First-principles data

## AlInO3 in R32, #155
DFT (PBE) results
conduction-band effective mass: 0.25 mₑ

## CdI2-type hafnium disulphide
optB86b-vdW results
conduction-band effective mass: 0.55 mₑ